NiFeF6 in P4/mmm, tetragonal / r2SCAN+U / E_form -2.17 eV atom⁻¹
Lu5Ir6Ge6 in Im-3m, cubic / r2SCAN / magnetic moment 0.00 μB/atom
BaPbVI6 in R3, rhombohedral / PBE / magnetic moment 0.33 μB/atom
cristobalite-type phosphorus oxynitride in I212121, orthorhombic / r2SCAN+rVV10 / ρ 2.78 g/cm³ / signed distance to the hull of all other phases (positive above) -57 meV atom⁻¹ / cohesive energy 5.05 eV atom⁻¹
UCu5 in F-43m, cubic / PBE / E_form 0.09 eV atom⁻¹
Eu2BeZnSi2 in Pmmn, orthorhombic / r2SCAN / V/N 20.9 Å³/atom
RbAuF4 in C2/m / r2SCAN / ρ 4.99 g/cm³ / signed distance to the hull of all other phases (positive above) 14 meV atom⁻¹ / cohesive energy 3.22 eV atom⁻¹; vs measured: RbAuF4 (KBrF4 type, I4/mcm): density = 5.25 g/cm³ (powder, X-ray density)
Tb3Ni2Sb2As in R3m, rhombohedral / r2SCAN / E_form -1.11 eV atom⁻¹